Calculated properties

Within r2SCAN+rVV10 on rescaled rev-vdW-DF2 geometries, Zn substituting for one Si atom at a depth of 4.4 Å in Co/Si-terminated CoSi(100) (remark: the same calculation in rev-vdW-DF2 missed its lab check on pure metals; the slab may have a lower magnetic state; the clean slab may be magnetic) is found to have a substitution energy (Zn taken from solid Zn, Si returned to solid Si) of 1.25 eV.

Within r2SCAN+rVV10 on rescaled rev-vdW-DF2 geometries, one B atom in Cu(100) (substitutional site, top surface layer) (remark: the same calculation in rev-vdW-DF2 missed its lab check on pure metals) is found to have a substitution energy (B taken from gaseous BH3 minus 3/2 H2, Cu returned to solid Cu) of 0.12 eV and a segregation energy (from the like site 5.4 Å deep, negative if this site is favored) of -0.66 eV.

Within RPBE on rescaled rev-vdW-DF2 geometries, W substituting for one Si atom at a depth of 4.9 Å in Ni/Si-terminated NiSi(111) (b < a < c setting) (remark: the same calculation in rev-vdW-DF2 missed its lab check on pure metals) is found to have a substitution energy (W taken from solid W, Si returned to solid Si) of 2.86 eV.

substitutional palladium on an tantalum site in a-Ta₅₀Si₂₀N₃₀ (average over sites) was studied in RPBE on r2SCAN geometries (remark: not checked against measurements; a learned potential made the glass), where its substitution energy (against bulk Pd and bulk Ta) equals 0.90 eV.

Within r2SCAN+rVV10 on rescaled rev-vdW-DF2 geometries, phosphorus replacing one titanium atom 4.5 Å below the silicon-terminated (021) face of C49-TiSi₂ (axes a < c < b, P relaxes off the site) (remark: the same calculation in rev-vdW-DF2 missed its lab check on pure metals; the real surface would probably be partly covered by its own adatoms; metastable, as a structure with a displaced host atom lies over 1 eV lower) is found to have a substitution energy (P taken from gaseous PH3 minus 3/2 H2, Ti returned to solid Ti) of 4.85 eV.

one I atom in Ru(101̄0) (substitutional site, top surface layer) (I displaced from the lattice site after relaxation) was studied in rev-vdW-DF2 (remark: this method missed its lab check on pure metals; metastable, as the impurity lies lower away from the site), where its substitution energy (I taken from gaseous HI minus ½ H2, Ru returned to solid Ru) equals -1.35 eV and its segregation energy (from the like site 4.6 Å deep, negative if this site is favored) equals -4.99 eV.

Within RPBE on rescaled rev-vdW-DF2 geometries, Zn in place of one Mo atom 3.1 Å below the Si-terminated tetragonal MoSi2(112) surface (remark: the same calculation in rev-vdW-DF2 missed its lab check on pure metals) is found to have a substitution energy (Zn taken from solid Zn, Mo returned to solid Mo) of 2.92 eV and a segregation energy (from the like site 5.0 Å deep, negative if this site is favored) of -0.43 eV.

substitutional Pd at a top-layer Al site of the Al-terminated RuAl(100) surface was studied in BEEF-vdW on rescaled rev-vdW-DF2 geometries (remark: the same calculation in rev-vdW-DF2 missed its lab check on pure metals), where its substitution energy (Pd taken from solid Pd, Al returned to solid Al) equals 1.01 eV and its segregation energy (from the like site 5.8 Å deep, negative if this site is favored) equals -1.39 eV.

Within BEEF-vdW on rescaled rev-vdW-DF2 geometries, substitutional Mn at a lattice site 4.6 Å below the stepped Ir(211) surface (remark: the same calculation in rev-vdW-DF2 missed its lab check on pure metals) is found to have a substitution energy (Mn taken from a free Mn atom, Ir returned to solid Ir) of -3.91 eV.

one Al atom in Rh(111) (substitutional site, top surface layer) was studied in RPBE on rescaled rev-vdW-DF2 geometries (remark: the same calculation in rev-vdW-DF2 missed its lab check on pure metals), where its substitution energy (Al taken from solid Al, Rh returned to solid Rh) equals -1.95 eV and its segregation energy (from the like site 4.3 Å deep, negative if this site is favored) equals -0.26 eV.

Ga in place of one Co atom 3.8 Å below the Si-terminated CoSi2(111) surface was studied in rev-vdW-DF2 (remark: this method missed its lab check on pure metals; the thin clean slab is slightly more stable with its upper planes slid), where its substitution energy (Ga taken from gaseous GaH3 minus 3/2 H2, Co returned to ferromagnetic solid Co) equals 0.81 eV.

Pt in place of one Si atom 4.2 Å below the Si-terminated TaSi2(10-12) surface was studied in RPBE on rescaled rev-vdW-DF2 geometries (remark: the same calculation in rev-vdW-DF2 missed its lab check on pure metals), where its substitution energy (Pt taken from solid Pt, Si returned to solid Si) equals 0.87 eV.

Within rev-vdW-DF2, N substituting for one Sc atom at a depth of 4.9 Å in Al/Sc-terminated Al₃Sc(111) (N displaced from the lattice site after relaxation) (remark: this method missed its lab check on pure metals) is found to have a substitution energy (N taken from gaseous NH3 minus 3/2 H2, Sc returned to solid Sc) of 2.23 eV.

Within r2SCAN+rVV10 on rescaled rev-vdW-DF2 geometries, N in place of one Nb atom 0.7 Å below the Si-terminated NbSi2(10-12) surface (N relaxes off the site) (remark: the same calculation in rev-vdW-DF2 missed its lab check on pure metals; metastable, as a structure with a displaced host atom lies lower) is found to have a substitution energy (N taken from gaseous NH3 minus 3/2 H2, Nb returned to solid Nb) of 3.37 eV and a segregation energy (from the like site 4.1 Å deep, negative if this site is favored) of -2.02 eV.

Cu substituting for one Si atom at a depth of 4.2 Å in Si-terminated RhSi(011) (MnP structure) (b < a < c setting) was studied in BEEF-vdW on rescaled rev-vdW-DF2 geometries (remark: the same calculation in rev-vdW-DF2 missed its lab check on pure metals), where its substitution energy (Cu taken from solid Cu, Si returned to solid Si) equals 2.32 eV.

Within r2SCAN+rVV10 on rescaled rev-vdW-DF2 geometries, a single Si dopant replacing a host atom 4.6 Å under the Mo(100) surface (remark: the same calculation in rev-vdW-DF2 missed its lab check on pure metals) is found to have a substitution energy (Si taken from solid Si, Mo returned to solid Mo) of -0.11 eV.